Computed values

* tetragonal Ti2MoPt (P4/mmm): r²SCAN atomic volume 16 Å³/atom
* tetragonal ordered AlAs0.875Sb0.125 (I-42m): MACE-MPA-0 (machine-learned potential) isotropic shear modulus μ (Hill approximation) 33.19 GPa, Hill-averaged Young's modulus 87.18 GPa, elastic stiffness c11 104.3 GPa, elastic stiffness c12 64.23 GPa, elastic stiffness c13 64.55 GPa, elastic stiffness c33 105.9 GPa
* Ti5Co4Pt (P4/mmm): optB88-vdW density of states within about 0.2 eV of the Fermi energy 1.218 states/eV per atom, spin polarization around the Fermi energy 17.95 %, maximum local spin moment 0.726 μ_B
* monoclinic Li2InGa4 (C2/m): PET-MAD-S 1.6 (machine-learned potential) (remark: doubtful: it relaxed to a cell whose proportions differ from the given one's by over 8%) lowest ω_opt(Γ) (< 0 if imaginary) 22.47 1/cm
* hexagonal VTe2 (vanadium ditelluride) (P-6m2), no spin: r2SCAN+rVV10 density of states within about 0.2 eV of the Fermi energy 1.148 states/eV per atom, energy relative to the solution obtained from ferromagnetic initial spins 214.9 meV per V atom
* trigonal Ni7Au2 (P-31m): r²SCAN density of states within about 0.2 eV of the Fermi energy 1.394 states/eV per atom, spin polarization around the Fermi energy -79.12 %, maximum local spin moment 0.780 μ_B
* Cu3Au-type Sc3In: SevenNet-0 (machine-learned potential) aggregate compressional wave velocity VP 4.266 km/s, polycrystalline shear wave velocity 1.668 km/s, Debye temperature from elastic constants 197.4 K [experiment: Sc3In (P63/mmc): Debye temperature 343 K (from elastic constants, sound velocity)]
* monoclinic HfSbTe4 (C2/m), C2/m order with 67% unlike pairs: TASK density of states within about 0.4 eV of the Fermi energy 0.382 states/eV per atom
* triclinic Lu3CuO6 (P-1), +3% uniaxial strain along [010]: r²SCAN longest center-to-vertex distance in the Cu coordination polyhedron 1.910 Å, mean transverse normal strain -0.785 %
* tetragonal BaLaS2Cl (P4/nmm): HSE theoretical Eg (direct) 1.112 eV
* trigonal NbZr2SiC4 (P3m1): N12 atomic volume 14 Å³/atom
* Y2ScInO6 (R-3): MN15-L absorption edge at α = 10 μm⁻¹ 5.599 eV, optical reflectance for 589 nm light 11.11 %, optical constant n at 589 nm 2.000, extinction coefficient κ (λ = 589 nm) 0.000, optical constant n at 193 nm 2.840, extinction coefficient κ (λ = 193 nm) 0.761
* tetragonal HfNi4Zn2Ge (P4/mmm): HSE compression modulus 161 GPa
* 1T-titanium(IV) sulfide (P-3m1): rev-vdW-DF2 theoretical band gap 0.0 eV [experiment: band gap 0.2 eV (approximate, degenerate semiconductor)]
* TiNi2Si3 (R3m): r²SCAN atomic volume 14 Å³/atom
* KAu2P (I-42d), -1.5% biaxial strain in the (001) plane: MGGAC hole effective mass mh* harmonically averaged over directions 0.276 m₀